Calculated properties

Mg3MnN3 in Cmcm, C substituting for N (6-fold site), 1 in 12 by MVS -> total magnetic moment per cell 1 μB, maximum atom-resolved spin moment 2.036 μB
orthorhombic Pt6Cu5Sb in Immm by HSE03 -> calculated energy band gap 0.00 eV
MgZrZn2 in P4/mmm by r2SCAN meta-GGA -> unit-cell parameter a 3.135 angstrom, cell parameter along the c axis 7.197 angstrom, ρ_calc 5.782 g/cm³, average nearest-neighbor distance 2.830 angstrom, shortest interatomic distance d_min 2.805 angstrom
cubic ScNbRuRh in F-43m, Ru_Sc⁰, 32-atom supercell, referenced to the pure elements by DFT (PBEsol) -> defect formation enthalpy ΔHf 1.79 eV
cubic Ca3ZnN in Pm-3m, As_N, sublattice concentration 1/8 by HSE06 hybrid DFT -> N(E) within ~0.4 eV of EF 0.442 states/eV per atom
tetragonal ordered Sr0.5Ca0.5Co2N2 in I422 by WC -> ΔEf -0.57 eV/atom
cubic Mg2Sc6O in Fm-3m, (111)-oriented surface, film thickness 20.8 Å by r2SCAN meta-GGA -> average nearest-neighbor distance 2.439 angstrom, distance between the top and bottom atomic planes of the slab 18.38 angstrom, shortest interatomic distance d_min 2.185 angstrom
orthorhombic Mn3Al3SiGe2 in Fmm2 by DFT (PBEsol) -> ΔEf -0.33 eV/atom